Computed values

## a Ti vacancy in a stack of monoclinic HfO2(010) between TiN(001) electrodes with 3.7 more O per nm², in the electrode's outer plane at interface 1, at a site bonded to 5 N + 1 O, 9.4×10¹³ per cm²
LAK results
remark: one site in one model; only its sign was checked against measurements
shift of the electron barrier (positive if the effective work function rises): -0.03 eV